DFT results

According to RPBE//rev-vdW-DF2, Ru(Me-amd)2(CO)2 adsorbed on Ru(0001) precovered with 4.4 C2H5 per nm² (1.59 nm² cell, Me-amd: N,N'-dimethylacetamidinate) (remark: the same calculation in rev-vdW-DF2 missed its lab check on clean surfaces; the layer rearranges into a higher form than its reference, and a lower one may exist; the search may have missed a lower arrangement of the layer) has an E_ads (negative if bound) of 2.71 eV.
According to RPBE-D3//r2SCAN+rVV10, SiMe3(NMe2) adsorbed on GaN(10-10), with one F on each top Ga and one H on each top N (adsorbed without dissociation, 1.01/nm²) (remark: not checked against measurements) has an adsorption energy E_ads (negative = exothermic) of -0.66 eV.
According to HSE06-D3//r2SCAN+rVV10, MeOH adsorbed on fluorinated bixbyite Y2O3(111), with 9.3 F per nm² (adsorbed without dissociation, 0.52/nm²) (remark: not checked against measurements; one of several forms of this termination) has an adsorption energy E_ads (negative = exothermic) of -0.90 eV.
At the RPBE//rev-vdW-DF2 level, the SiH2I2 adsorbate on the Si termination of NiSi2(111) with an existing CH2CHCH2 adlayer (5.2 CH2CHCH2 nm⁻²) (slab cell with a surface area of 1.15 nm²) (remark: the same calculation in rev-vdW-DF2 missed its lab check on clean surfaces; the surface itself rearranges; the layer has a lower arrangement that the search missed; the search may have missed a lower arrangement of the layer) shows an E_ads (negative if bound) of 0.25 eV and a ΔE_ads relative to the clean surface (positive = weaker adsorption) of -0.01 eV.